Simulation summary

At the DFT (r2SCAN) level, Al3 In1 Sb1 Te3 (Immm, no. 71) shows a DOS within ~0.4 eV of EF of 0.322 states/eV per atom and an excess enthalpy over a mechanical mixture of I4/mmm In4SbTe3 and I4/mmm Al4SbTe3 of 19.85 meV/atom.
At the DFT (LDA) level, a (100) slab of Al2 Cu8 Ga1 (P-1, no. 2) (film 10.6 angstroms in thickness) (remark: doubtful: it includes the strain energy of another functional's geometry) shows a surface energy σ of 1.9 J/m^2.
According to MS-PBEl, a (101) slab of Cu2 Pt1 (I41/amd, no. 141) (film 10.9 angstroms in thickness) has a DOS within ~0.2 eV of EF of 0.574 states/eV per atom.
At the DFT-PBEsol level, the (11-20) surface of AgInSe2 (P3m1) (6.4 Å film) shows a CBM depth below vacuum of 4.6 eV.
At the hybrid DFT (HSE06) level, Br6 Ca2 Pb1 (P-31m, no. 162) shows a lattice constant a of 7.397 angstrom, a unit-cell edge length c of 6.585 angstrom, a ρ_calc of 4.081 g/cm³, a mean distance to the closest neighbouring atom of 2.923 angstrom and a minimum interatomic distance of 2.905 angstrom.
At the DFT (r2SCAN) level, a neutral Al-on-Co antisite in CoGa4Al (I4/mcm) (24-atom cell) shows a DOS within ~0.4 eV of EF of 0.266 states/eV per atom.
At the r2SCAN+D3(BJ) level, the (11-20) surface of delafossite ScAgO2 (R-3m) (6.4 Å film) shows a CBM depth below vacuum of 2.4 eV.
According to DFT (r2SCAN), a (110) slab of Ag2 Sc1 Y3 (P4/mmm, no. 123) (film 10.0 angstroms in thickness) has a mean distance to the closest neighbouring atom of 3.046 angstrom, a vertical distance between the film's topmost and bottommost nuclei of 7.818 angstrom and a minimum interatomic distance of 3.001 angstrom.
At the PET-OMat-S (machine-learned potential) level, Al1 In1 La1 (P-6m2, no. 187) shows a bulk modulus B of 53 GPa.
According to HSEsol, a (11-20) slab of Co1 Si4 Ti1 (R-3m, no. 166) (film 9.0 angstroms in thickness) (remark: doubtful: it includes the strain energy of another functional's geometry) has a surface energy σ of 2.1 J/m^2.
At the BEEF-vdW level, a neutral vacant rhodium site (Va_Rh) (site 3 of 3) in Ir2 Rh3 (P-1, no. 2) (Rh-rich case, periodic cell with 30 atoms) (remark: doubtful: it includes the strain energy of another functional's geometry) shows a defect formation enthalpy ΔHf of 1.5 eV.
At the DFT-PBEsol level, Ag1 In1 La1 Sr1 (F-43m, no. 216) shows a minimum optical phonon frequency ω_min at the Γ point (imaginary modes negative) of 56.72 cm-1.
At the N12 level, Al1 Co2 Si2 (P-3m1, no. 164) shows a DOS within ~0.4 eV of EF of 0.333 states/eV per atom.
At the DFT (r2SCAN) level, the (110) surface of RhPdZnGa (P4mm) (10.7 Å film) shows a calculated energy gap of 0.0 eV.
According to r2SCAN+D3(BJ)-ATM, a neutral vacant aluminum site (Va_Al) (4-fold site) in Al1 Sr1 (Cmcm, no. 63) (32-atom supercell) has a DOS within ~0.4 eV of EF of 0.657 states/eV per atom.
According to DFT-PBEsol, a (001) film of Bi4 Pt2 Rh1 (~12 Å thick, indexed on the ordered crystal's axes, outermost Bi replaced by Sb) has a WF of 4.6 eV.